First-principles data

vdW-DF-cx predicts that černýite (copper cadmium tin sulfide) (+1% axial strain in the [100] direction) has a strain energy of 0.716 meV per atom and a uniaxial stress (+ tensile, − compressive) of 0.351 GPa.